| Crystal | Symmetry | Theory | Result |
|---|---|---|---|
| epsilon-Bi2O3 | Pccn | r²SCAN | elastic constant C<sub>11</sub> 24.4 GPa; elastic constant C<sub>12</sub> 15.6 GPa; elastic constant C<sub>13</sub> 13.1 GPa; elastic constant C<sub>22</sub> 132 GPa; elastic constant C<sub>23</sub> 5.9 GPa; elastic constant C<sub>33</sub> 74.2 GPa |
| C<sub>6</sub>H<sub>8</sub>N<sub>12</sub>Zn | No. 2 | r²SCAN+rVV10 | elastic constant C<sub>11</sub> 18.1 GPa; elastic constant C<sub>12</sub> 12.8 GPa; elastic constant C<sub>13</sub> 15.4 GPa; elastic constant C<sub>22</sub> 34.9 GPa; elastic constant C<sub>23</sub> 12.8 GPa; elastic constant C<sub>33</sub> 29.3 GPa |
| titanium nickel nitride Ti<sub>4</sub>NiN<sub>2</sub> | No. 63 | r²SCAN | elastic constant C<sub>11</sub> 405 GPa; elastic constant C<sub>12</sub> 151 GPa; elastic constant C<sub>13</sub> 113 GPa; elastic constant C<sub>22</sub> 371 GPa; elastic constant C<sub>23</sub> 131 GPa; elastic constant C<sub>33</sub> 391 GPa |
| Sr3AgPtO6 | R-3c | r²SCAN | elastic constant C<sub>11</sub> 179 GPa; elastic constant C<sub>12</sub> 77.6 GPa; elastic constant C<sub>13</sub> 68.1 GPa; elastic constant C<sub>33</sub> 213 GPa; elastic constant C<sub>44</sub> 50.3 GPa; elastic constant C<sub>14</sub> -0.2 GPa |